Calculated properties

* low-density amorphous InGaZnO4 (5.24 g/cm³), Zn atom (bonded to 4 O; 2.65 Å from the defect) at interstitial H (charge -1; as a hydroxyl; nearest metals Zn at 2.5 Å, In at 2.5 Å, In at 2.6 Å, Zn at 2.6 Å and In at 3.6 Å): DFT-r2SCAN (remark: such values missed their lab check; a learned potential made the glass; metals trap two of the electrons, and in HSE06 such forms are almost never as stable as charge +1; includes a lasting rearrangement of the glass) ⁶⁷Zn NMR quadrupolar coupling parameter C_Q 25.4 MHz, EFG tensor asymmetry 0.72